{"compound": "Al₂BiLaO₆", "space_group": "I-42m", "method": "DFT (PBEsol)", "remark": "doubtful", "hole mass (harmonic mean over directions) [m_e]": 1.429}
{"compound": "SnGeO₄", "space_group": "I-4m2", "method": "PBE+D3(BJ)", "remark": "without LO-TO splitting", "highest zone-center phonon [cm⁻¹]": 753}
{"compound": "tetrataenite (FeNi)", "method": "BLYP", "magnetic moment [μB per atom]": 1.61, "experimental value": "Fe0.5Ni0.5 (alloy, Fm-3m): saturation moment per atom 1.56 μB (single crystal, 300 K, disordered, volume magnetization)"}
{"compound": "V₂CuAuSe₄", "space_group": "P-6m2", "system": "at a pressure of 15 GPa", "method": "SevenNet-l3i5 (machine-learned potential)", "volume [Å³ per atom]": 16.1}
{"compound": "AlB₂N₂P", "space_group": "P-6m2", "method": "DFT-LDA", "volume [Å³ per atom]": 12.7}
{"compound": "Co3O4", "space_group": "Fd-3m", "system": "+1.5% uniaxial strain along [001]", "method": "PET-MAD-S 1.6 (machine-learned potential)", "energy relative to the unstrained cell [meV/atom]": 0.665, "uniaxial stress, positive in tension [GPa]": 1.602}
{"compound": "siderite (FeCO₃)", "method": "DFT (PBEsol)", "density of states within about 0.2 eV of the Fermi level [states/eV per atom]": 0.924, "spin polarisation near the Fermi level [%]": -100, "largest spin moment on one atom [μB]": 3.392, "experimental value": "ordered moment 5 μB (calcite type, for Fe, neutron diffraction)"}
{"compound": "TiSiC2", "space_group": "P3m1", "method": "GW (G₀W₀@PBE)", "calculated band gap [eV]": 1.69}
{"compound": "Pb₂SnO₆", "space_group": "C2/m", "method": "mBJ", "calculated band gap [eV]": 0.87}
{"compound": "NaHF₂", "space_group": "R-3m", "system": "-1.2% uniaxial strain parallel to [0001]", "method": "PBE+D3(BJ)", "remark": "doubtful; without LO-TO splitting", "highest zone-center phonon [cm⁻¹]": 1672, "experimental value": "unstrained NaHF2 (R-3m): highest zone-centre phonon 1500 cm⁻¹ (A2u, HF2 asymmetric stretch, broad band, vibrational and neutron spectroscopy)"}
{"compound": "HgGeBi2", "space_group": "P3m1", "system": "on the lattice of HgSiBi2", "method": "r2SCAN meta-GGA", "density of states within about 0.2 eV of the Fermi level [states/eV per atom]": 0.441, "mean Fermi velocity [10⁵ m/s]": 4.771}
{"compound": "AlVO4", "space_group": "I-4m2", "method": "DFT (PBE)", "remark": "doubtful", "electron effective mass [electron masses]": 0.45}
{"compound": "ZnSnO2", "space_group": "Pmm2", "system": "at 2 GPa", "method": "PBE0@PBE", "calculated smallest direct gap [eV]": 2.741}
{"compound": "ZnCdTe₂", "space_group": "P3m1", "system": "+1.5% equibiaxial strain in (0001), other strain components zero", "method": "PBEsol+D3", "hole mass (harmonic mean over directions) [m_e]": 0.214, "energy relative to the unstrained cell [meV/atom]": 4.929, "mean in-plane stress, positive in tension [GPa]": 1.667}
{"compound": "Al₂Cr₃TiC₂", "space_group": "P3m1", "system": "-1.2% uniaxial strain parallel to [11-20]", "method": "DFT-LDA", "calculated band gap [eV]": 0.00}
{"compound": "SnTiS₂Se₂", "space_group": "P3m1", "method": "MACE-MPA-0+D3(BJ) (machine-learned potential)", "formation energy [eV per atom]": -0.82}